Calculated properties

Task: estimate the DD-PBE0 on HSE06 geometries result for Mg on Hf's site next to Si on Hf's site in HfO2 (Pca21) (charge -3, spin 1/2, about C1 symmetry, nucleus: O with 1 Si at 1.67 Å, 1 Mg at 2.11 Å and 1 Hf at 2.14 Å, 1.67 Å from the atom with the most spin) (remark: the electron may be partly the host's own; the sign means little, as η is near 1).
Answer: ¹⁷O NQCC 2.89 MHz

Task: estimate the r2SCAN on HSE06 geometries result for Sr on Zr's site next to Ta on Zr's site in monoclinic ZrO2 (P21/c) (charge -2, spin 1/2, about C1 symmetry, nucleus: O with 3 Zr at 2.07 to 2.36 Å and 1 Ta at 2.27 Å, 2.27 Å from the atom with the most spin) (remark: the sign means little, as η is near 1).
Answer: ¹⁷O NQCC -1.29 MHz

Task: estimate the r2SCAN on HSE06 geometries result for an aluminum dopant on a silicon site next to a titanium dopant on a hafnium site in HfSiO4 (No. 141) (charge +1, spin 1, about C1 symmetry, nucleus: O with 1 Al at 1.80 Å and 2 Hf at 2.20 to 2.36 Å, with the most spin).
Answer: ¹⁷O NQCC -11.3 MHz and atomic spin population (Voronoi partitioning) 0.684 electrons

Task: estimate the r2SCAN on HSE06 geometries result for an osmium dopant on an aluminum site in α-Al2O3 (charge +3, spin 1, about C1 symmetry, nucleus: O with 3 Al at 1.92 to 2.13 Å and 1 Os at 1.96 Å, 1.96 Å from the atom with the most spin).
Answer: ¹⁷O NQCC -3.40 MHz and atomic spin population (Voronoi partitioning) 0.097 electrons

Q: What does r2SCAN on HSE06 geometries give for B on Si's site next to Hf on Si's site in alpha-quartz SiO2 (P3221) (charge 0, spin 1/2, about C1 symmetry, nucleus: O with 1 B at 1.48 Å and 1 Hf at 2.03 Å, with the most spin)?
A: The ¹⁷O NQCC is -8.73 MHz and the atomic spin population (Voronoi partitioning) is 0.549 electrons.

Task: estimate the PBEsol on HSE06 geometries result for a calcium dopant on an yttrium site next to a hafnium dopant on an yttrium site in bixbyite Y2O3 (charge +1, spin 1/2, on the Y site with 6 O at a mean 2.28 Å and the Y site with 6 O at a mean 2.28 Å, about C1 symmetry, nucleus: O with 4 Y at 2.25 to 2.33 Å, 2.85 Å from the atom with the most spin) (remark: the sign means little, as η is near 1).
Answer: ¹⁷O NQCC 1.07 MHz

Task: estimate the r2SCAN on HSE06 geometries result for Ga on Mg's site next to Ga on Mg's site in MgO (Fm-3m) (charge +1, spin 1/2, about C2v symmetry, nucleus: O with 1 Ga at 2.04 Å and 5 Mg at 2.11 to 2.19 Å, 4.74 Å from the atom with the most spin, mean of 2 alike) (remark: this charge is never the stable one).
Answer: ¹⁷O NQCC -2.48 MHz and atomic spin population (Voronoi partitioning) 0.005 electrons

Task: estimate the r2SCAN on HSE06 geometries result for Zn on Hf's site in HfZrO4 (Pc) (polar orthorhombic phase, Hf and Zr in alternate (001) planes, charge -1, spin 1/2, about C1 symmetry, nucleus: O with 1 Hf at 2.00 Å, 1 Zr at 2.09 Å and 1 Zn at 2.16 Å, 2.68 Å from the atom with the most spin) (remark: this charge is never the stable one; the sign means little, as η is near 1).
Answer: ¹⁷O NQCC -1.25 MHz

Q: What does r2SCAN on HSE06 geometries give for a cobalt dopant on a titanium site in rutile TiO2 (No. 136) (charge +1, spin 1, about C1 symmetry, nucleus: O with 3 Ti at 1.87 to 2.01 Å, 2.79 Å from the atom with the most spin) (remark: this charge is never the stable one)?
A: The ¹⁷O NQCC is -1.58 MHz and the atomic spin population (Voronoi partitioning) is 0.019 electrons.

Task: estimate the r2SCAN on HSE06 geometries result for a chlorine dopant on an oxygen site next to a magnesium dopant on a gallium site in β-Ga2O3 (No. 12) (charge +1, spin 1/2, on the O site with 3 Ga at a mean 1.91 Å and the Ga site with 6 O at a mean 2.00 Å, about C1 symmetry, nucleus: O with 3 Ga at 1.85 to 1.93 Å, 2.74 Å from the atom with the most spin).
Answer: ¹⁷O NQCC 6.21 MHz and atomic spin population (Voronoi partitioning) 0.048 electrons

Q: What does r2SCAN on HSE06 geometries give for Tc on Zn's site in wurtzite ZnO (P63mc) (charge +1, spin 2, about Cs symmetry, nucleus: O with 3 Zn at 2.02 to 2.04 Å and 1 Tc at 2.05 Å, 2.05 Å from the atom with the most spin)?
A: The ¹⁷O NQCC is -1.27 MHz and the atomic spin population (Voronoi partitioning) is 0.107 electrons.

Q: What does r2SCAN on HSE06 geometries give for an oxygen divacancy in zircon-type ZrSiO4 (charge -3, spin 1/2, about C1 symmetry, nucleus: O with 1 Si at 1.71 Å and 2 Zr at 2.12 to 2.20 Å, 3.9 Å from the atom with the most spin)?
A: The ¹⁷O NQCC is -2.99 MHz and the atomic spin population (Voronoi partitioning) is -0.005 electrons.

Q: What does r2SCAN on HSE06 geometries give for F on O's site next to Y on Ge's site in α-quartz GeO2 (P3121) (charge -1, spin 1/2, about C1 symmetry, nucleus: O with 2 Ge at 1.73 to 1.78 Å, 1.78 Å from the atom with the most spin) (remark: this charge is never the stable one)?
A: The ¹⁷O NQCC is -7.36 MHz and the atomic spin population (Voronoi partitioning) is 0.052 electrons.